Simulation summary

tetragonal CaCoSi (space group P4/nmm); r2SCAN meta-GGA; bulk modulus: 65 GPa
Cs2CuAlF6 (space group P4/mmm); r2SCAN meta-GGA; net magnetic moment μ: 0.00 μB/atom
monoclinic NiS3 (space group P21); DFT (PBE); net magnetic moment μ: 0.00 μB/atom
VCl2 (space group Pnnm); r2SCAN+rVV10; largest altermagnetic splitting between spin-up and spin-down bands: 0.05 eV; avg. altermagnetic splitting ΔE_avg: 0.009 eV; altermagnetic (AM) stabilisation energy ΔE = min(E_non-AM) − min(E_AM): 0.0 meV per magnetic atom
rhombohedral lutetium oxide chloride (space group R-3m); HSE06 hybrid DFT; computed electronic band gap: 6.11 eV
Ca3Ni5Ga (space group P-1); r2SCAN meta-GGA (remark: metallic, and in good metals electrons carry most of the heat); average sound velocity v_m: 3.07 km/s; maximum sound velocity over all directions: 5.38 km/s; speed of the slowest acoustic mode in its slowest direction: 2.42 km/s; Z_ac (polycrystalline): 29.5 MRayl; amorphous limit of the lattice thermal conductivity at room temperature from the Cahill model: 0.86 W/mK
Ba3Gd2Lu2O9 (space group R3); DFT (PBE); mean atomic volume: 17.3 Å^3/atom
W3Pt (space group P63/mmc); r2SCAN meta-GGA; net magnetic moment μ: 0.00 μB/atom
monoclinic BaCoSe2 (space group C2/c); r2SCAN+rVV10; net magnetic moment μ: 0.00 μB/atom
cubic quadruple perovskite CdMn7O12; r2SCAN meta-GGA; volumetric mass density: 5.75 g/cm^3; formation energy ΔE_cp relative to the most competing phases: 22 meV per atom; E_coh per atom: 4.87 eV/atom; Fermi-level density of states: 0.13 per eV per atom
LiLa(CO3)2 (space group C2/c); r2SCAN meta-GGA; mean atomic volume: 11.3 Å^3/atom
La2Mn2Ti2O11 (space group Cm); r2SCAN meta-GGA; net magnetic moment μ: 0.00 μB/atom
CsMnWBr6 (space group F-43m); r2SCAN+rVV10; formation enthalpy: -0.93 eV/atom
Ba4Cu3ReO12 (space group R-3m); r2SCAN meta-GGA; mean atomic volume: 13.4 Å^3/atom
tetragonal RbNaCo2O4 (space group I-4); r2SCAN meta-GGA; formation enthalpy: -1.40 eV/atom
Cr2SbAsO6 (space group Pmc21); r2SCAN meta-GGA; maximum atomic magnetic moment μ_max: 2.42 Bohr magnetons; saturation magnetic polarisation J_s: 0.00 T; energy change from FM to the most stable non-FM ordering: -6 meV per magnetic atom